- CuGaSnS4 (space group Imma): r2SCAN+rVV10 mass density 4.73 g/cm^3, signed distance to the hull of all other phases (positive above) 36 meV/atom, cohesive energy per atom 3.87 eV/atom
- Sc2ZnN (space group Cmcm): DFT (r2SCAN) mass density 4.67 g/cm^3, signed distance to the hull of all other phases (positive above) 56 meV/atom, cohesive energy per atom 4.81 eV/atom, DOS at EF 0.44 per eV per atom
- Y3ZrN4 (space group Cmmm): DFT (r2SCAN) mass density 6.21 g/cm^3, signed distance to the hull of all other phases (positive above) 6 meV/atom, cohesive energy per atom 6.62 eV/atom, DOS at EF 0.15 per eV per atom
- InCrF6 (space group R-3): r2SCAN+U mass density 4.46 g/cm^3, signed distance to the hull of all other phases (positive above) -3 meV/atom